{"compound": "Cd2AsCl", "space_group": "P3m1", "system": "(11-20) surface, 4.5 Å film", "method": "DFT (PBE)", "mean distance to the nearest neighbour [Å]": 2.564, "distance between the film's outermost nuclei [Å]": 3.347, "shortest distance between two atoms [Å]": 2.536}